{"compound": "Tb2B2C3", "space_group": "Cmmm", "method": "DFT-r2SCAN", "main component V_zz of the EFG tensor at B [×10²¹ V/m²]": -0.11, "quadrupole asymmetry parameter for boron": 0.56, "absolute value of the nuclear quadrupole coupling constant of boron [MHz]": 0.105, "highest nuclear quadrupole resonance frequency of boron [MHz]": 0.055}
{"compound": "TlPHSe3", "space_group": "C2/m", "method": "r2SCAN+rVV10", "main component V_zz of the EFG tensor at Tl [×10²¹ V/m²]": -3.91, "quadrupole asymmetry parameter for thallium": 0.21, "main component V_zz of the EFG tensor at P [×10²¹ V/m²]": -1.01, "quadrupole asymmetry parameter for phosphorus": 0.75, "main component V_zz of the EFG tensor at H [×10²¹ V/m²]": 0.37, "quadrupole asymmetry parameter for hydrogen": 0.23}
{"compound": "Sr2MnHfSe5", "space_group": "Cmc2_1", "method": "r2SCAN+rVV10", "main component V_zz of the EFG tensor at Mn [×10²¹ V/m²]": 5.11, "quadrupole asymmetry parameter for manganese": 0.68, "absolute value of the nuclear quadrupole coupling constant of manganese [MHz]": 40.7, "highest nuclear quadrupole resonance frequency of manganese [MHz]": 11.4, "main component V_zz of the EFG tensor at Hf [×10²¹ V/m²]": -15.7, "quadrupole asymmetry parameter for hafnium": 0.29}
{"compound": "PuNi", "space_group": "Cmcm", "method": "DFT-r2SCAN", "main component V_zz of the EFG tensor at Ni [×10²¹ V/m²]": 3.80, "quadrupole asymmetry parameter for nickel": 0.76, "absolute value of the nuclear quadrupole coupling constant of nickel [MHz]": 14.9, "highest nuclear quadrupole resonance frequency of nickel [MHz]": 8.14}